First-principles data

an O vacancy near the interface of amorphous HfO2 on amorphous In3GaZn2O8 (2.0 Å into the amorphous HfO2 from interface 1, at a site bonded to 2 Hf + 1 Zn) was studied in r²SCAN (remark: one site in one model; shallow levels aren't counted; a lower structure may be missing), where its stable charge across the gap of amorphous In3GaZn2O8 equals 2 e.

Within r²SCAN, an O vacancy near the interface of amorphous Al2O3 on amorphous In3GaZn2O8 (5.2 Å into the amorphous Al2O3 from interface 2, at a site bonded to 3 Al) (remark: one site in one model; shallow levels aren't counted; the defect moves or rebonds away from this site; a lower structure may be missing) is found to have a stable charge across the gap of amorphous In3GaZn2O8 of 2 e.